Simulation summary

r²SCAN predicts that Ba2CaZn3 (space group No. 65) has a N(EF) of 0.71 per eV per atom.